Computed values

When Au2MgSiO4 in C2/m is calculated with PBEsol, the lowest optical phonon at the zone centre (negative if imaginary) is 74.83 cm⁻¹.
We ran PBEsol on InGaBSb3 in Cc and found that its hole mass (harmonic mean over directions) is 0.091 m_e, its shear modulus (Hill average) is 36.22 GPa, its Young's modulus (Hill average) is 90.54 GPa, its Poisson's ratio (Hill average) is 0.250 and its Vickers hardness (empirical estimate) is 5.470 GPa.
We ran r2SCAN on InGaAl3P5 in Imm2 (-0.5% biaxial strain in the (001) plane) and found that its longest distance from P to its first shell of neighbours is 2.519 Å and its strain normal to the (001) plane is 0.489 %.
We ran r2SCAN on Pt2S2SeTe in P1 and found that its calculated band gap is 0.00 eV.